Relaxed structures from a DFT study of a free-standing (211) film of 5 cation layers cut from antipolar orthorhombic (Pbca) Hf0.5Zr0.5O2; indexed on a 10.0 × 5.2 × 5.1 Å cell, Hf and Zr in alternate planes, at -1.5% biaxial strain, bare

They can include metastable forms, forms that only their symmetry keeps from distorting, and reference structures, such as a clean host or a free molecule. Many lattices were held, and may come from another functional. Learned potentials proposed many of the starting structures, and made any amorphous part.

A bulk crystal (4 Hf, 16 O and 4 Zr atoms), relaxed in r2SCAN+rVV10 with the lattice of the film's plane held:
24
Lattice="7.1763 0 0 0.2439 12.2026 0 -3.4662 2.1111 2.9821" pbc="T T T"
Hf 4.853 10.825 0.025
Hf 1.106 4.752 0.053
Hf 6.416 1.54 0.177
Hf 2.997 7.616 0.156
O 0.927 2.751 0.265
O 4.49 0.684 0.578
O 1.094 6.853 0.648
O 4.691 6.466 0.924
O 1.118 12.521 0.877
O 5.419 3.244 1.019
O 3.827 9.343 0.961
O 2.78 4.457 1.285
O 1.143 9.827 1.707
O 0.107 4.978 1.974
O -1.481 11.029 1.952
O 2.838 1.803 2.127
O -0.739 7.86 2.077
O 2.883 7.46 2.332
O -0.513 13.633 2.4
O 2.999 11.576 2.689
Zr 0.972 6.695 2.836
Zr -2.45 12.771 2.823
Zr 2.859 9.576 2.937
Zr -0.886 3.504 2.961

A film (20 Hf, 80 O and 20 Zr atoms), relaxed in r2SCAN+rVV10:
120
Lattice="7.1763 0 0 0.2439 12.2026 0 0 0 28.3" pbc="T T F"
O 5.088 8.177 6.975
O 4.244 3.285 7.195
O 2.333 9.45 7.18
O 3.209 6.062 7.27
O 6.915 0.22 7.392
O 6.885 5.808 7.426
O 3.539 12.165 7.485
O 1.367 3.172 7.872
O 6.902 9.971 7.903
Zr 4.914 5.019 7.982
Zr 1.584 11.072 7.997
Zr 6.668 7.89 8.108
Hf 3.46 8.117 8.125
Zr 3.216 1.91 8.209
Hf 1.58 5.246 8.215
Hf 5.413 11.346 8.254
Hf 7.018 1.929 8.518
O 1.545 7.301 8.753
O 5.064 1.177 8.85
O 1.489 0.868 9.133
O 5.173 6.849 9.148
O 4.244 9.889 9.096
O 6.037 3.73 9.197
O 3.25 4.753 9.443
O 1.593 10.395 9.907
O 0.701 5.38 10.148
O 6.908 8.321 10.235
O 6.141 11.49 10.172
O 3.356 2.26 10.331
O 3.36 7.941 10.448
O 6.941 1.882 10.613
Zr 1.473 7.169 10.942
O 3.51 12.043 10.944
Zr 4.972 1.028 11.065
Zr 3.345 10.025 11.066
Zr 6.786 3.989 11.162
Hf 5.283 7.324 11.191
Hf 1.664 1.172 11.253
Hf 7.192 10.18 11.328
Hf 3.438 4.117 11.361
O 5.13 5.313 11.438
O 1.52 3.241 11.769
O 5.287 9.421 11.798
O 5.088 2.889 12.069
O 1.71 9.039 12.054
O 2.464 5.838 12.162
O 0.822 11.922 12.156
O 6.986 6.996 12.407
O 5.106 0.194 12.921
O 4.302 7.553 13.129
O 2.493 1.397 13.166
O 3.457 10.434 13.23
O 7.04 4.359 13.32
O 7.081 10.022 13.498
O 3.439 4.001 13.589
O 6.96 1.936 13.898
Zr 1.509 3.131 14.035
Zr 5.158 9.277 13.977
Zr 3.307 6.08 14.112
Zr 7.059 12.141 14.14
Hf 5.344 3.301 14.199
Hf 1.843 9.435 14.172
Hf 3.502 0.081 14.339
Hf 7.142 6.23 14.294
O 1.652 7.438 14.395
O 5.221 5.364 14.727
O 1.835 11.535 14.809
O 1.598 5.013 15.024
O 4.318 1.817 15.138
O 6.132 7.922 15.14
O 5.435 11.14 15.101
O 3.508 9.135 15.407
O 1.621 2.342 15.92
O 6.152 3.483 16.149
O 0.873 9.647 16.108
O 6.94 0.337 16.273
O 3.548 6.484 16.278
O 7.139 6.127 16.546
O 3.629 12.138 16.511
O 3.475 4.064 16.866
Zr 5.21 5.244 16.964
Zr 1.715 11.379 16.986
Zr 3.384 2.05 17.12
Zr 6.99 8.212 17.057
Hf 1.857 5.394 17.153
Hf 5.558 11.55 17.239
Hf 3.676 8.338 17.274
O 5.354 9.529 17.347
Hf 7.182 2.193 17.376
O 1.724 7.481 17.712
O 5.314 1.41 17.868
O 5.283 7.107 18.021
O 1.738 1.057 18.086
O 0.738 3.989 18.138
O 2.723 10.038 18.142
O 7.266 11.131 18.396
O 5.351 4.578 18.883
O 2.583 5.603 19.115
O 3.471 2.52 19.179
O 7.158 8.498 19.198
O 4.633 11.657 19.163
O 3.601 8.208 19.482
O 7.135 2.048 19.579
Zr 1.641 7.432 19.832
Zr 7.073 4.111 20.128
Hf 5.439 7.467 20.1
Zr 3.49 10.257 20.086
Zr 5.188 1.209 20.236
Hf 1.976 1.493 20.166
Hf 3.749 4.355 20.298
Hf 7.317 10.459 20.295
O 1.94 11.615 20.36
O 7.232 6.212 20.455
O 5.405 9.395 20.836
O 1.798 3.529 20.891
O 1.707 9.162 20.947
O 5.426 3.31 21.063
O 4.378 6.091 21.087
O 6.527 12.053 21.146
O 3.54 1.095 21.325

A film (20 Hf, 80 O and 20 Zr atoms), relaxed in r2SCAN+rVV10:
120
Lattice="7.1763 0 0 0.2439 12.2026 0 0 0 28.5" pbc="T T F"
O 6.201 3.183 7.004
O 3.725 6.291 7.336
O 0.163 5.955 7.476
O 1.202 9.41 7.494
O 3.505 12.186 7.525
O 3.59 3.789 7.618
O 7.073 12.066 7.731
Zr 5.457 4.839 7.805
O 5.557 9.183 7.777
Hf 2.092 5.213 8.173
Zr 7.207 7.932 8.261
Zr 1.785 11.14 8.274
Hf 5.258 11.28 8.349
Zr 3.097 1.997 8.447
Hf 6.845 2.026 8.503
O 1.319 3.305 8.457
Hf 3.897 7.977 8.533
O 1.908 7.273 8.908
O 4.955 1.182 8.953
O 5.439 6.851 9.141
O 3.629 10.061 9.055
O 1.471 0.936 9.179
O 5.814 3.802 9.455
O 2.763 5.206 10.037
O 1.479 10.592 10.167
O 7.134 8.385 10.313
O 5.894 11.294 10.274
O 3.323 2.346 10.49
O 0.152 5.77 10.625
O 3.634 7.939 10.602
O 6.863 1.873 10.675
Zr 1.64 7.05 11.112
O 3.442 12.088 11.088
Zr 4.951 1.031 11.199
Zr 3.366 10.042 11.238
Hf 5.555 7.21 11.314
Hf 1.578 1.193 11.368
Zr 6.705 3.998 11.352
Hf 7.185 10.173 11.513
Hf 3.365 4.133 11.64
O 5.013 5.324 11.733
O 1.432 3.245 11.925
O 5.316 9.347 11.919
O 1.792 9.005 12.166
O 5.075 2.87 12.252
O 0.699 11.989 12.29
O 2.326 5.807 12.525
O 7.001 7.216 12.739
O 5.078 0.196 13.049
O 2.443 1.399 13.294
O 4.299 7.525 13.304
O 3.485 10.429 13.37
O 7.015 4.389 13.499
O 7.115 10.016 13.654
O 3.423 3.984 13.792
O 6.934 1.944 14.087
Zr 5.186 9.214 14.109
Zr 1.475 3.133 14.221
Zr 3.326 6.101 14.348
Hf 1.87 9.417 14.337
Zr 7.039 12.139 14.301
Hf 5.337 3.307 14.393
Hf 3.489 0.085 14.475
Hf 7.158 6.244 14.507
O 1.67 7.448 14.673
O 5.227 5.363 14.937
O 1.83 11.525 14.943
O 1.592 4.996 15.237
O 5.433 11.133 15.239
O 4.306 1.806 15.292
O 6.116 7.921 15.363
O 3.535 9.134 15.566
O 1.619 2.329 16.09
O 6.15 3.472 16.335
O 0.89 9.645 16.271
O 6.942 0.329 16.435
O 3.555 6.477 16.49
O 7.143 6.129 16.748
O 3.626 12.13 16.661
O 3.48 4.056 17.049
Zr 1.717 11.374 17.141
Zr 5.217 5.242 17.163
Zr 7.004 8.22 17.248
Zr 3.385 2.043 17.29
Hf 1.858 5.389 17.348
Hf 3.686 8.346 17.449
Hf 5.556 11.545 17.393
O 5.361 9.532 17.532
Hf 7.185 2.181 17.555
O 1.733 7.482 17.903
O 5.313 1.402 18.03
O 5.29 7.111 18.211
O 1.743 1.05 18.255
O 0.737 3.978 18.319
O 2.727 10.04 18.31
O 7.27 11.126 18.557
O 5.353 4.573 19.075
O 2.584 5.593 19.308
O 4.634 11.657 19.324
O 3.475 2.515 19.353
O 7.163 8.494 19.386
O 3.605 8.21 19.659
O 7.136 2.038 19.753
Zr 1.649 7.428 20.019
Hf 1.98 1.486 20.337
Zr 7.077 4.103 20.313
Hf 5.441 7.466 20.285
Zr 3.495 10.258 20.257
Zr 5.189 1.201 20.406
Hf 3.753 4.347 20.486
Hf 7.322 10.457 20.461
O 1.94 11.613 20.529
O 7.235 6.205 20.636
O 5.405 9.398 21.012
O 1.8 3.516 21.073
O 1.714 9.164 21.123
O 5.431 3.3 21.246
O 4.377 6.088 21.27
O 6.526 12.045 21.316
O 3.543 1.082 21.496
